Compound & Space group & System & Theory & Computed width of the largest electronic gap close to E$_F$ [eV] & Computed HOMO-LUMO gap [eV] \\
\hline
MgCdSSe & Pmm2 & substitutional As impurity at the S site, 1 in 8 & r2SCAN & 1.132 & 0.593 \\